{"formula": "Pt4GeSi3", "sg": "Pm, #6", "xc": "r2SCAN+D3(BJ)", "DOS within ~0.4 eV of EF [states/eV per atom]": 0.248}